Simulation summary

crystal, space group, method, bulk modulus [GPa]
In3Na, #221, DFT-PBEsol, 36